Computed values

r²SCAN+rVV10 with HSE06 band edges predicts that MoSi2N4 on BiI3 (remark: this method failed a lab check: barrier for holes) has a valence band offset of the bottom layer with respect to the top layer of -0.835 eV.
r²SCAN+rVV10 predicts that the orthorhombic YSi(001)/cubic HoMg(100) interface has a work of separation of 1.92 J/m^2, a closest atomic contact across the interface of 2.81 Å and a Φ(film) − Φ(substrate) of 0.190 eV.
r²SCAN+rVV10 predicts that the cubic Au(110)/tetragonal CdGeAs2(110) interface has a closest atomic contact across the interface of 2.48 Å and an interface dipole Δ of 0.370 eV.
r²SCAN+rVV10 with HSE06 band edges predicts that a film of rhombohedral Bi(0001) on cubic BaF2(111) (remark: this method failed a lab check: a barrier's change between two metals on one substrate) has an electron barrier height of 3.35 eV and a hole barrier height of 5.48 eV.
r²SCAN+rVV10 gives monolayer ZrSe2 on ZrTe2 an unrelaxed separation energy per unit area of 0.247 J/m^2, a monolayer–substrate separation of 3.49 Å, a work function Φ of the contact of 5.01 eV and a vacuum level with the sheet relative to that without it of 0.213 eV.
r²SCAN with HSE06 band edges predicts that an In contact to SiGe(001) has an electron barrier height of 0.786 eV and a hole barrier height of 0.248 eV.
r²SCAN+rVV10 predicts that the tetragonal ZrO2(001)/rhombohedral Sr3V2O8(01-12) interface has a work of separation of 0.948 J/m^2, a closest atomic contact across the interface of 2.09 Å and an interface dipole Δ of 1.64 eV.
r²SCAN+rVV10 with HSE06 band edges predicts that a vertical MoTeS/WSTe heterostructure of monolayers (remark: unreliable, as it has next to no gap) has a conduction band offset of the top layer with respect to the bottom layer of -1.31 eV.
r²SCAN+rVV10 predicts that monolayer antimonene in contact with Ru(11-20) (remark: the sheet didn't stay whole) has an unrelaxed separation energy per unit area of 4.49 J/m^2, a monolayer–substrate separation of 1.66 Å, a work function Φ of the contact of 4.47 eV and a vacuum level with the sheet relative to that without it of -0.232 eV.
r²SCAN+rVV10 gives the hexagonal Ru(10-10)/tetragonal Ti5Se4(110) interface a work of separation of 2.68 J/m^2, a closest atomic contact across the interface of 2.44 Å and a Φ(film) − Φ(substrate) of 1.22 eV.
r²SCAN+rVV10 gives the monoclinic SrNb2O6(101)/monoclinic Ag2SiS3(10-1) interface a work of separation of 0.531 J/m^2, a closest atomic contact across the interface of 1.66 Å and an interface dipole Δ of -0.885 eV.
r²SCAN+rVV10 predicts that P-6m2 MoP(10-11) on P63/m Si3N4(10-10) (remark: this method failed a lab check: work of separation) has a work of separation of 2.38 J/m^2.